Simulation summary

We ran DFT-HSE06 on In3 Pd2 in P4/mbm, No. 127 and found that its density of states within about 0.2 eV of the Fermi level is 0.303 states/eV per atom.